DFT results

| formula | symmetry | case | method | remark | step dipole per period along the edge (positive values lower the work function) [D] |
|---|---|---|---|---|---|
| Ir | Fm-3m | [1-12] step on the (110) surface, obtained from the unreconstructed stepped (11 9 -1) surface with single-layer steps and 11.1 Å terraces | RPBE on rescaled PBEsol geometries | rough, as it depends on the slab's thickness; such dipoles came out smaller than the few measured ones | -0.029 |
| Co | Fm-3m | close-packed B-type step (triangular microfacet) on the (111) surface, obtained from the unreconstructed stepped (331) surface with single-layer steps and 5.0 Å terraces | RPBE on rescaled PBEsol geometries | such dipoles came out smaller than the few measured ones | 0.186 |